{"formula": "In6As3Sb2P", "sg": "P31m", "xc": "PBEsol0", "remark": "doubtful: it includes the strain energy of another functional's geometry", "ΔH_mix relative to In2AsSb (P3m1) and In2AsP (P3m1) [meV per atom]": -1.320}